We ran r2SCAN+rVV10 on ZrVS$_{4}$ (C2/m, #12) and found that its E$_{exfol}$ is 20.7 meV/Å², its E$_{exf}$ per atom is 73 meV per atom, its interlayer binding energy for an energetically more favourable stacking is 21.2 meV/Å², its monolayer density of states at the Fermi level is 0.25 per eV per atom and its single-layer band overlap is 0.31 eV.
We ran r2SCAN+U+rVV10 on CrIrCl6 (C2) and found that its E$_{exfol}$ is 13.9 meV/Å², its E$_{exf}$ per atom is 54 meV per atom and its ionisation energy of the monolayer is 6.76 eV.
When NbS2 (P-3m1) is calculated with r2SCAN+rVV10, the E$_{exfol}$ is 24.0 meV/Å², the E$_{exf}$ per atom is 79 meV per atom, the monolayer density of states at the Fermi level is 0.63 per eV per atom, the monolayer work function is 5.45 eV and the monolayer thickness t (top to bottom atomic plane) is 3.06 Å.
When HfTe$_{5}$ (Cmcm, #63) is calculated with r2SCAN+rVV10, the E$_{exfol}$ is 16.5 meV/Å², the E$_{exf}$ per atom is 75 meV per atom, the monolayer work function is 4.44 eV, the monolayer thickness t (top to bottom atomic plane) is 5.27 Å and the stacking period per layer in the parent crystal is 7.37 Å.
We ran r2SCAN+rVV10 on KC$_{6}$HO$_{4}$Cl$_{2}$·2H$_{2}$O (P2$_{1}$/c, #14) and found that its E$_{exfol}$ is 25.1 meV/Å², its E$_{exf}$ per atom is 29 meV per atom, its E$_{exf}$ (unrelaxed layer) is 35.8 meV/Å², its ionisation energy of the monolayer is 6.00 eV and its monolayer electron affinity χ is 4.38 eV.
When Ni$_{2}$CuBi$_{4}$ (Cmcm, #63) is calculated with r2SCAN+rVV10, the E$_{exfol}$ is 36.7 meV/Å², the E$_{exf}$ per atom is 131 meV per atom, the monolayer density of states at the Fermi level is 0.31 per eV per atom, the monolayer work function is 4.06 eV and the monolayer thickness t (top to bottom atomic plane) is 3.29 Å.
When CmOI (P4/nmm, #129) is calculated with r2SCAN+rVV10, the E$_{exfol}$ is 16.8 meV/Å², the E$_{exf}$ per atom is 45 meV per atom and the ionisation energy of the monolayer is 6.53 eV.
We ran r2SCAN+rVV10 on Li$_{2}$PdBr$_{6}$ (P-31m, #162) and found that its E$_{exfol}$ is 11.4 meV/Å², its E$_{exf}$ per atom is 46 meV per atom, its interlayer binding energy for an energetically more favourable stacking is 13.7 meV/Å² and its ionisation energy of the monolayer is 7.44 eV.
When PuS$_{2}$I$_{2}$ (C2/m, #12) is calculated with r2SCAN+rVV10, the E$_{exfol}$ is 11.9 meV/Å², the E$_{exf}$ per atom is 58 meV per atom and the interlayer binding energy for an energetically more favourable stacking is 12.8 meV/Å².